Computed values

[DFT-HSE06] Co₂Ni₈Zn (space group C2/m): density of states within about 0.4 eV of the Fermi level = 0.313 states/eV per atom, spin polarisation near the Fermi level = -32.08 %, largest spin moment on one atom = 2.158 μB